Computed values

crystal; case; theory; remark; QCC C_Q for Zn-67 [MHz]
amorphous form of InGaZnO₄; Zn atom (bonded to 4 O at 1.94 to 2.07 Å), defect-free, quenched sample 5; r2SCAN with semicore states; "such values missed their lab check; a learned potential made the glass"; 19.3